Simulation summary

| crystal | space group | system | method | remark | result |
|---|---|---|---|---|---|
| SrZrF6 | Cmme | O on F's site, site 8m at 0 0.08 0.15 | r²SCAN with HSE06 band edges | - | transition level above valence band (+3/+2) 1.00 eV; transition level below conduction band (+3/+2) 7.72 eV; transition level above valence band (+2/+1) 1.54 eV; transition level below conduction band (+2/+1) 7.18 eV; transition level above valence band (+1/0) 1.96 eV; transition level below conduction band (+1/0) 6.76 eV |
| GdAlCl6 | C2 | - | HSE | - | computed layer band gap 5.88 eV |
| cubic GaAs | - | (Vac(As) + O(As)) complex | r²SCAN | the host may rearrange around O_As–v_As(+2); the host may rearrange around O_As–v_As(0); O_As–v_As can rearrange into a lower defect | transition level above valence band (+2/0) 0.18 eV |
| Ag2ScInO4 | P-3m1, #164 | In(Sc), μi fixed by the host's decomposition phases | r²SCAN with HSE06 band edges | - | formation energy with Fermi level at valence band top (charge 0) 0.23 eV |